Calculated properties

DFT (r2SCAN) gives diffusion of the pair of substitutional Si and a vacancy on Al sites along the Σ3 (112)[1-10] symmetric tilt grain boundary in CsCl-type RhAl (remark: not checked against measurements) a defect segregation energy with respect to bulk RhAl (negative = bound) of 0.01 eV.